crystal	case	method	remark	initial-state chemical shift of the O 1s binding energy from its mean in the defect-free film [eV]	initial-state oxygen 1s core-electron binding energy minus that of the same atom without the defect [eV]
glassy InGaZnO4	O atom (bonded to 2 In and 1 Ga; 3.79 Å from the defect) at an O vacancy (charge +2; the missing O was bonded to 2 In and 1 Zn; nearest metals In at 2.0 Å, In at 2.1 Å, Zn at 2.8 Å, Zn at 3.5 Å and Ga at 3.6 Å)	r²SCAN	not checked against measurements; a learned potential made the glass; includes a lasting rearrangement of the glass; without the cell's charged background, about 0.2 eV higher per unit of positive charge; with the core hole its sign may differ	0.00	0.01